DFT results

With r²SCAN on r²SCAN+rVV10 geometries, we obtain for a surface As atom (bonded to 3 Ga, and to Si of the adsorbate; 0.4 Å below the adsorbate-free surface's top heavy atom) beside reacted SiHCl3 (split into Cl2HSi (on As) and Cl (on Ga)) on clean (110) surface of GaAs (coverage 0.74 × 10¹⁴ cm⁻²) (remark: other products may be lower) a Q_Bader of As (ground state) of -0.86 e and a final-state Bader charge of As, including the core-hole charge of -0.94 e. With r²SCAN on r²SCAN+rVV10 geometries, we obtain for a surface As atom (bonded to H and 3 In; 0.4 Å below the adsorbate-free surface's top heavy atom) beside the adsorbed product of the step H2 → H* + H* (H2 dissociates at a bond to H) on clean (110) surface of InAs (coverage 0.64 × 10¹⁴ cm⁻²) (remark: the product may have lower forms) a Q_Bader of As (ground state) of -0.35 e and a final-state Bader charge of As, including the core-hole charge of -0.40 e.